DFT results

[GGA-PBE] Na2MgMn3O8 (R-3m): largest spin moment on one atom = 2.525 μB
[GGA-PBEsol] monoclinic ordered CoW0.5Mo0.5O4 (P2): largest spin moment on one atom = 2.484 μB
[r²SCAN] hexagonal Na3Li3MnO4 (P63mc): largest spin moment on one atom = 4.330 μB
[GGA-PBE] orthorhombic Rh7Ni2Zn3C3 (Pmma): largest spin moment on one atom = 0.550 μB
[HSE] cubic MnS2 (Pa-3), -0.75% uniaxial strain along [111]: largest spin moment on one atom = 1.125 μB; vs measured: unstrained MnS2 (pyrite, Pa-3): ordered moment = 5 μB (for Mn)
[r²SCAN] cubic Ni4TiSiO8 (F-43m): largest spin moment on one atom = 1.670 μB
[mBJ] LiNbO3-type NiTiO3: largest spin moment on one atom = 1.756 μB; vs measured: NiTiO3 (R-3): ordered moment = 2.3 μB (for Ni, neutron diffraction)
[PBE+U] tetragonal Hg2Cr2OF6 (I41/amd): largest spin moment on one atom = 3.320 μB